First-principles data

An O atom (neighbours In at 2.13 Å (which has 5 O), In at 2.13 Å (6 O), In at 2.17 Å (4 O), Zn at 2.21 Å (5 O); 2.9 Å from the defect) at an O vacancy with one H 2.3 Å away (charge 0; as H on metal; the missing O was bonded to 3 In; the metals nearest to the vacant site are In at 1.9 Å, In at 2.1 Å, In at 2.2 Å, In at 2.9 Å and In at 3.3 Å) in non-crystalline In-Zn oxide of metal composition In:Zn = 5:1 was studied in r2SCAN (remark: not checked against measurements; a learned potential made the glass; it may ionize in a larger cell; this form is never the stable one in HSE06), where its ¹⁷O isotropic hyperfine coupling constant equals -41.6 MHz, its ¹⁷O hyperfine coupling Axx (smallest-magnitude principal value) equals -32.8 MHz, its intermediate-magnitude principal component of the oxygen-17 hyperfine interaction equals -33.3 MHz and its largest-magnitude principal component of the oxygen-17 hyperfine interaction equals -58.8 MHz.

Within LAK on r2SCAN geometries, an O atom (neighbours Zn at 1.96 Å (which has 5 O), In at 2.12 Å (4 O), In at 2.16 Å (5 O), In at 2.36 Å (7 O); 3.14 Å from the defect) at an O vacancy holding one H (charge 0; as H on metal; the missing O was bonded to 2 In and 1 Zn; nearest metals In at 2.0 Å, In at 2.0 Å, Zn at 2.2 Å, Ga at 2.9 Å and Ga at 3.0 Å) in amorphous form of InGaZnO4 (remark: not checked against measurements; a learned potential made the glass; it may ionize in a larger cell; this form is never the stable one in HSE06) is found to have a ¹⁷O isotropic hyperfine coupling constant of -79.0 MHz, a ¹⁷O hyperfine coupling Axx (smallest-magnitude principal value) of -67.0 MHz, an intermediate-magnitude principal component of the oxygen-17 hyperfine interaction of -67.0 MHz and a largest-magnitude principal component of the oxygen-17 hyperfine interaction of -103 MHz.

Within HSE06 on r2SCAN geometries, an O atom (neighbours Ga at 1.87 Å (which has 4 O), In at 2.13 Å (5 O), In at 2.20 Å (4 O); 3.24 Å from the defect) at an O vacancy holding one H (charge 0; as H on metal; the missing O was bonded to 2 In and 1 Zn; nearest metals In at 1.9 Å, Zn at 2.0 Å, In at 2.5 Å, Ga at 3.3 Å and In at 3.5 Å) in amorphous In-Ga-Zn oxide (In:Ga:Zn = 3:1:1) (remark: not checked against measurements; a learned potential made the glass; it may ionize in a larger cell; this form is never the stable one in HSE06) is found to have a ¹⁷O isotropic hyperfine coupling constant of -41.6 MHz, a ¹⁷O hyperfine coupling Axx (smallest-magnitude principal value) of -32.2 MHz, an intermediate-magnitude principal component of the oxygen-17 hyperfine interaction of -32.2 MHz and a largest-magnitude principal component of the oxygen-17 hyperfine interaction of -60.3 MHz.

Within HSE06 on r2SCAN geometries, an O atom (neighbours Ga at 1.84 Å (which has 4 O), Ga at 1.88 Å (3 O), Ga at 1.92 Å (4 O); 3.19 Å from the defect) at an O vacancy holding one H (charge 0; as H on metal; the missing O was bonded to 1 Ga and 2 Zn; nearest metals Zn at 1.2 Å, Ga at 1.7 Å, Zn at 2.5 Å, Zn at 3.3 Å and Ga at 3.4 Å) in amorphous Ga-Zn oxide (Ga:Zn = 1:2) (remark: not checked against measurements; a learned potential made the glass; it may ionize in a larger cell; this form is never the stable one in HSE06) is found to have a ¹⁷O isotropic hyperfine coupling constant of -33.8 MHz, a ¹⁷O hyperfine coupling Axx (smallest-magnitude principal value) of -25.9 MHz, an intermediate-magnitude principal component of the oxygen-17 hyperfine interaction of -26.3 MHz and a largest-magnitude principal component of the oxygen-17 hyperfine interaction of -49.4 MHz.

Within r2SCAN, an O atom (neighbours Zn at 2.00 Å (which has 3 O), Zn at 2.10 Å (4 O), In at 2.12 Å (3 O), In at 2.21 Å (6 O); 2.72 Å from the defect) at an O vacancy holding one H (charge 0; as H on metal; the missing O was bonded to 2 In and 2 Zn; nearest metals In at 1.9 Å, Zn at 2.2 Å, In at 2.3 Å, Zn at 2.3 Å and In at 3.3 Å) in amorphous phase of In-Ga-Zn-O with 4:2:3 cation stoichiometry (remark: not checked against measurements; a learned potential made the glass; this form is never the stable one in HSE06) is found to have a ¹⁷O isotropic hyperfine coupling constant of -34.0 MHz, a ¹⁷O hyperfine coupling Axx (smallest-magnitude principal value) of -26.5 MHz, an intermediate-magnitude principal component of the oxygen-17 hyperfine interaction of -26.5 MHz and a largest-magnitude principal component of the oxygen-17 hyperfine interaction of -49.0 MHz.

An O atom (neighbours Ga at 1.95 Å (which has 5 O), Ga at 2.11 Å (4 O), In at 2.18 Å (4 O), In at 2.32 Å (6 O); 2.69 Å from the defect) at an O vacancy with one H 3.1 Å away (charge 0; as H on metal; the missing O was bonded to 1 In and 2 Ga; the metals nearest to the vacant site are Ga at 1.9 Å, Ga at 2.2 Å, In at 2.2 Å, Ga at 2.6 Å and Ga at 3.5 Å) in non-crystalline In-Ga oxide of metal composition In:Ga = 1:1 was studied in LAK on r2SCAN geometries (remark: not checked against measurements; a learned potential made the glass; it may ionize in a larger cell; this form is never the stable one in HSE06), where its ¹⁷O isotropic hyperfine coupling constant equals -126 MHz, its ¹⁷O hyperfine coupling Axx (smallest-magnitude principal value) equals -110 MHz, its intermediate-magnitude principal component of the oxygen-17 hyperfine interaction equals -110 MHz and its largest-magnitude principal component of the oxygen-17 hyperfine interaction equals -158 MHz.

Within LAK on r2SCAN geometries, an O atom (neighbours Zn at 1.99 Å (which has 4 O), Zn at 2.02 Å (4 O), In at 2.11 Å (3 O), In at 2.19 Å (6 O); 3.36 Å from the defect) at an O vacancy holding one H (charge 0; as H on metal; the missing O was bonded to 2 In and 2 Zn; nearest metals In at 1.7 Å, In at 2.1 Å, Zn at 2.5 Å, Zn at 2.7 Å and Zn at 2.9 Å) in amorphous In-Ga-Zn oxide (In:Ga:Zn = 5:1:6) (remark: not checked against measurements; a learned potential made the glass; it may ionize in a larger cell; this form is never the stable one in HSE06) is found to have a ¹⁷O isotropic hyperfine coupling constant of -42.7 MHz, a ¹⁷O hyperfine coupling Axx (smallest-magnitude principal value) of -31.8 MHz, an intermediate-magnitude principal component of the oxygen-17 hyperfine interaction of -32.0 MHz and a largest-magnitude principal component of the oxygen-17 hyperfine interaction of -64.3 MHz.

An O atom (neighbours In at 2.09 Å (which has 5 O), In at 2.13 Å (4 O), In at 2.14 Å (5 O), In at 2.43 Å (7 O); 2.78 Å from the defect) at an O vacancy (charge +1; the missing O was bonded to 2 In and 1 Ga; nearest metals In at 1.8 Å, In at 2.2 Å, Ga at 2.8 Å, In at 3.2 Å and In at 3.5 Å) in amorphous phase of In-Ga-Zn-O with 10:1:1 cation stoichiometry was studied in r2SCAN (remark: not checked against measurements; a learned potential made the glass; it may ionize in a larger cell; this form is never the stable one in HSE06), where its ¹⁷O isotropic hyperfine coupling constant equals -64.8 MHz, its ¹⁷O hyperfine coupling Axx (smallest-magnitude principal value) equals -52.5 MHz, its intermediate-magnitude principal component of the oxygen-17 hyperfine interaction equals -52.9 MHz and its largest-magnitude principal component of the oxygen-17 hyperfine interaction equals -88.8 MHz.